## H2MnPO5 [C2/c], nitrogen substituting for oxygen (next to 1 P), substituted fraction x = 1/20
DFT-r2SCAN results
remark: not the ground state
calculated largest E_g near the Fermi energy: 1.140 eV
calculated energy gap between occupied and unoccupied states: 1.140 eV

## GeCr2VSe4S2 [P1]
MACE-MPA-0 (machine-learned potential) results
transverse wave speed c_T in a polycrystalline solid: 2.451 km/s
θ_D^el: 300.0 K

## kawazulite (Bi2Te2Se), iodine substituting for selenium, substituted fraction x = 1/7
r2SCAN+D3(BJ) results
remark: doubtful
ΔE_sub: 0.51 eV

## pyrite-type lithium superoxide (0 0 1) surface, film thickness 9.6 Å
DFT-HSE06 results
calculated band gap: 1.78 eV